Calculated properties

At the HSE06 level, ordered GeS$_{0.25}$Te$_{0.75}$ (C2/m, #12) shows a calculated band gap of 0.53 eV.
At the r2SCAN level, BaSrBiSbO$_6$ (Cm, #8) shows a hole mass (harmonic mean over directions) of 0.890 m_e and a highest zone-centre vibration of the computed cell of 678.6 cm⁻¹.
At the PBEsol level, Lu$_2$TaNbO$_8$ (I$\bar{4}$, #82) shows a static dielectric constant of 24.4.
According to r2SCAN, SrGeCl (R$\bar{3}$m, #166) has a lowest optical phonon at the zone centre (negative if imaginary) of 57.17 cm⁻¹.
At the PET-OMat-S (machine-learned potential) level, LaSc$_2$Ni (P4/mmm, #123) shows a volume of 23.0 Å³ per atom.
According to HSE06+D3(BJ), AsSeCl (P2$_1$/m, #11) has a volume of 23.6 Å³ per atom.
According to vdW-DF2, monoclinic ordered Mg<sub>0.75</sub>Cd<sub>0.25</sub>S<sub>0.25</sub>Se<sub>0.25</sub>Te<sub>0.5</sub> (Cm) has a formation energy of -1.10 eV per atom.
At the r2SCAN level, Rb$_2$MoCl$_4$Br$_2$ (I4/mmm, #139) shows a magnetic moment of 0.22 μB per atom.